compound & case & functional & remark & binding energy E$_b$ of the fluorine 1s level with respect to the vacuum level of the surface without adsorbates (calibrated to one measured line) [eV] \\
\hline
hydroxylated monoclinic HfO2(001), with 7.6 bridging OH per nm² & F atom (bonded to B; accepting an H bond from O; one of 2 alike) of intact adsorbed BF3, coverage 0.95 per nm² & PBEsol ΔSCF on r2SCAN+rVV10 geometries & its lab check passed, but had no case like this & 691.21 \\